First-principles data

compound	system	functional	remark	result
clean Si(111)-2×2 with adatoms	band of the scissor of SiH2 bonded to C and Si (one mode per cell) at the reacting site after the step SiH3CH3(g) → SiH2CH3* + H* (at an adatom and the nearest rest atom (bare Si and bare Si)), 1.5 nm² cell	DFT (PBEsol)	not checked against measurements; the product may have lower forms	absolute IR intensity A per cell (E-field perpendicular to the surface) 0.8 km/mol
amorphous SiO2 with 4.1 OH per nm²	band of the symmetric N-C stretch of CH3 bonded to N (mixed with the rock of CH3 bonded to N; one mode per cell) at the reacting site after the step O-H* + O-Hf(C5H5)(NMe2)2* → (O)2Hf(C5H5)(NMe2)* + HNMe2 (earlier: HfCp(NMe2)3 binds at O-H and loses NMe2 as HNMe2), 1.5 nm² cell	DFT (PBEsol)	not checked against measurements; one small patch, and a learned potential made the glass; the product may have lower forms; rough, from few k-points	per-cell infrared absorption intensity summed over x and y in the surface plane 96 km/mol
hydroxylated (0001) surface of α-Al2O3 at a bridging OH coverage of 15.3 nm⁻²	band of the bend of CH bonded to two C and Hf (the 8th highest in wavenumber of 8 such; one mode per cell) at the reacting site after the step O-H* + Hf(MeCp)2Me(OMe) → O-Hf(MeCp)2(OMe)* + CH4, 1.4 nm² cell	rev-vdW-DF2	not checked against measurements; the product may have lower forms	absolute IR intensity A per cell (E-field perpendicular to the surface) 9.7 km/mol
hydroxylated monoclinic ZrO2(-111), with 4.5 bridging OH per nm²	band of the symmetric C-H stretch of CH3 bonded to Si (3 modes per cell) at the reacting site after the step O-H* + SiMe3(NMe2) → O-SiMe3* + HNMe2, 1.3 nm² cell	rev-vdW-DF2	not checked against measurements; the product may have lower forms	absolute IR intensity A per cell (E-field perpendicular to the surface) 2.1 km/mol